* Ni₂CuZn₈ (C2/m, No. 12): r²SCAN width of hyperbolic range 0.00 eV, mean interband ε2 from 800 to 2500 nm 32
* CaRh3SnGe (P-6m2): r²SCAN width of hyperbolic range 0.00 eV, mean interband ε2 from 800 to 2500 nm 22
* Nb4ZnC2S (P-6m2): r²SCAN width of hyperbolic range 0.00 eV, mean interband ε2 from 800 to 2500 nm 39
* MgHf₂Pt₂ (P4/mbm, No. 127): r²SCAN width of hyperbolic range 0.00 eV, mean interband ε2 from 800 to 2500 nm 43
* CaIrIn (P6̄2m, No. 189): r²SCAN width of hyperbolic range 0.00 eV, mean interband ε2 from 800 to 2500 nm 37
* Sc₃Te₂Se (C2/m, No. 12): r²SCAN width of hyperbolic range 0.00 eV, mean interband ε2 from 800 to 2500 nm 27
* Zr4RhCu3 (R-3m): r²SCAN width of hyperbolic range 0.00 eV, mean interband ε2 from 800 to 2500 nm 51
* Ba₃Ag₄In₄ (C2/m, No. 12): r²SCAN width of hyperbolic range 0.00 eV, mean interband ε2 from 800 to 2500 nm 34
* BaAu₄Al₄ (P4₂/nmc, No. 137): r²SCAN width of hyperbolic range 0.00 eV, mean interband ε2 from 800 to 2500 nm 43
* LaIr₄Ga (P6/mmm, No. 191): r²SCAN width of hyperbolic range 0.00 eV, mean interband ε2 from 800 to 2500 nm 53
* CaYAu₄ (Amm2, No. 38): r²SCAN width of hyperbolic range 0.00 eV, mean interband ε2 from 800 to 2500 nm 27
* Sr₃PtAg (Cmmm, No. 65): r²SCAN width of hyperbolic range 0.00 eV, mean interband ε2 from 800 to 2500 nm 30
* Y₄Rh₂Cu (R3̄m, No. 166): r²SCAN width of hyperbolic range 0.00 eV, mean interband ε2 from 800 to 2500 nm 26
* Y₂Rh₂Al₃ (C2/m, No. 12): r²SCAN width of hyperbolic range 0.00 eV, mean interband ε2 from 800 to 2500 nm 36
* Au3Sn2Bi (P21/m): r²SCAN width of hyperbolic range 0.00 eV, mean interband ε2 from 800 to 2500 nm 69
* La₂FeZnN (P4/mmm, No. 123): r²SCAN width of hyperbolic range 0.00 eV, mean interband ε2 from 800 to 2500 nm 38